First-principles data

an N vacancy near the interface of pseudomorphic Al0.25Ga0.75N on GaN(0001), 3.5 Å into the Al0.25Ga0.75N from interface 1, the Ga face, (0001), of GaN against Al0.25Ga0.75N, at a site bonded to 1 Al + 3 Ga | TASK (remark: one site in one model; one charge is only metastable; the same calculation in HSE06 missed its lab check) | (+2/+1) charge transition level above the VBM of GaN: -0.01 eV
interstitial H near the interface of Al2O3 on GaN(0001), 3.7 Å into the amorphous Al2O3 from interface 1, the Ga face, (0001), of GaN against Al2O3, bonded to 1 O at charge +1, bonded to 1 Al at charge -1 | TASK (remark: one site in one model; its depth differs with its charge; the same calculation in HSE06 missed its lab check) | (+1/-1) charge transition level above the VBM of GaN: 2.37 eV